Calculated properties

We ran r2SCAN on r2SCAN+rVV10 geometries on reacted InMe3 (split into CH3In (on N) and 2 × CH3 (on Si)) on bare (10-10)-oriented β-Si3N4 surface (adsorbed at a surface density of 0.76 × 10¹⁴ per cm²) (remark: other products may be lower) and found that its change in the vacuum energy level from the adsorbate-free to the adsorbate-covered surface is -1.29 eV.